Q: What does r2SCAN+D4 give for SrAu4CTe [R3m, rhombohedral] (remark: doubtful: it includes the strain energy of another functional's geometry)?
A: The formation energy is 0.26 eV per atom.